crystal	symmetry	case	experiment	theory	unit cell dimension c [angstrom]	mass per unit volume [g/cm³]	average nearest-neighbour interatomic distance [angstrom]	minimum first-shell distance around O [angstrom]	longest center-to-vertex distance in the O coordination polyhedron [angstrom]	avg. transverse strain ε_T [%]
rutile TiO2	P42/mnm	-1% uniaxial strain along [100]	unstrained TiO2 (rutile, P42/mnm): a = 4.594, c = 2.958 Å (298 K), density 4.26 g/cm³ (white pigment)	PBEsol	2.945	4.281	1.944	1.944	1.974	0.380